Simulation summary

MS2 predicts that a sheet of HfSiTe (+2% biaxial strain in its plane) (remark: doubtful) has a density of states within about 0.2 eV of the Fermi level of 0.286 states/eV per atom. DFT (PBE) predicts that InIO3 in P63 (remark: doubtful) has a density of states within about 0.2 eV of the Fermi level of 0.356 states/eV per atom. DFT (PBE) predicts that VZrS4 in P-6m2, #187 has a density of states within about 0.2 eV of the Fermi level of 0.326 states/eV per atom, a spin polarisation near the Fermi level of -51.99 % and a largest spin moment on one atom of 0.806 μB. r²SCAN+D3(BJ) predicts that 1T-TiSSe has a density of states within about 0.2 eV of the Fermi level of 0.168 states/eV per atom, a mean Fermi velocity of 2.828 10⁵ m/s, a shear modulus (Hill average) of 28.25 GPa, a Young's modulus (Hill average) of 68.85 GPa, an elastic constant C11 of 135.3 GPa and an elastic constant C12 of 29.55 GPa.